When B2 NiMn in Pm-3m is calculated with PBEsol, the compression modulus is 178 GPa.
We ran PET-OMat-S (machine-learned potential) on HfZrCuAgSn4 in Pm (2 + 2 superlattice) and found that its compression modulus is 88 GPa.
When Co2Cu2NiAg in Amm2 (1 + 1 superlattice) is calculated with EAM (force field), the compression modulus is 127 GPa.
When CoInSn in P4/nbm (2 + 2 superlattice) is calculated with r2SCAN, the compression modulus is 96 GPa.
When Hf2Au2InGa in R3m (2 + 2 superlattice) is calculated with r2SCAN, the compression modulus is 132 GPa.
When ZnCN2 in R-3m is calculated with rVV10, the compression modulus is 112 GPa.
We ran SevenNet-l3i5 (machine-learned potential) on FeCoPd3 in R3m and found that its compression modulus is 163 GPa.
We ran PET-MAD-S 1.6 (machine-learned potential) on HfZr2Pt3 in Immm and found that its compression modulus is 167 GPa.
We ran MACE-MPA-0 (machine-learned potential) on V5Cr in Cmmm and found that its compression modulus is 208 GPa.
When Hg3ZnSe2Te2 in P3m1 is calculated with PBEsol, the compression modulus is 48 GPa.
When BaSr2CaIr4 in Pm (1 + 1 superlattice) is calculated with PET-OMAD-S (machine-learned potential), the compression modulus is 65 GPa.
When Be4IrAl in F-43m is calculated with PBEsol, the compression modulus is 190 GPa.
When ZrVPt4Ga2 in P-3m1 (2 + 2 superlattice) is calculated with r2SCAN, the compression modulus is 202 GPa.
When V3Cr3Sn2 in R32 (1 + 1 superlattice) is calculated with SevenNet-0 (machine-learned potential), the compression modulus is 160 GPa.
When Lu4Sb2BiAs in R-3m (1 + 1 superlattice) is calculated with PET-MAD-S 1.6 (machine-learned potential), the compression modulus is 66 GPa.
We ran HSE06 on SrCaGe2N2 in P21/m (2 + 2 superlattice) and found that its compression modulus is 78 GPa.
We ran PET-OMat-S (machine-learned potential) on CaNiSnGe2 in I4mm and found that its compression modulus is 71 GPa.
When Li2MnCl4 in Cmmm is calculated with PBEsol, the compression modulus is 26 GPa.
When TiPtGeSi in Pm is calculated with SevenNet-0 (machine-learned potential), the compression modulus is 134 GPa.
We ran PET-OMat-S (machine-learned potential) on CaLaCuSe3 in P21/m and found that its compression modulus is 45 GPa.
When OsRuN4 in Pmn21 (2 + 2 superlattice) is calculated with PBEsol, the compression modulus is 363 GPa.
We ran PET-OMat-S (machine-learned potential) on V2CoNiSi2 in P-3m1 (2 + 2 superlattice) and found that its compression modulus is 187 GPa.
When rutile GeO2 is calculated with PET-OMat-S (machine-learned potential), the compression modulus is 198 GPa. Experiment gives it a bulk modulus of 257.6 GPa (rutile, ultrasonics).
When IrGaSi in P2/c (2 + 2 superlattice) is calculated with PET-OMAD-S (machine-learned potential), the compression modulus is 156 GPa.